DFT results

Compound  Space group  Method  Result
C$_{26}$H$_{36}$N$_{2}$O$_{6}$P$_{2}$  P$\bar{1}$, No. 2  HSE06  theoretical least direct gap 5.60 eV; theoretical band gap with spin-orbit coupling 5.56 eV
AcSc(PO$_{4}$)$_{2}$  P$\bar{3}$m1, No. 164  HSE06  theoretical least direct gap 6.04 eV; theoretical band gap with spin-orbit coupling 6.05 eV; theoretical least direct gap with spin-orbit coupling 6.05 eV